Calculations on RbAgHgTe2 (I-4m2, #119) with PET-OMAD-S (machine-learned potential) yield a V/N of 31.0 A^3/atom.
With BEEF-vdW, we obtain for NaHTe (P21/m, #11) an E_f of -0.36 eV atom⁻¹.
With r2SCAN, we obtain for Ti3Cu4 (I4/mmm, #139) a net magnetization of 0.07 μ_B/atom.
With PBEsol, we obtain for CaFe7O12 (Im-3) (on the lattice of CaZn7O12) an average nearest-neighbor distance of 1.961 Å and a mean first-shell distance at the Fe site of 1.964 Å.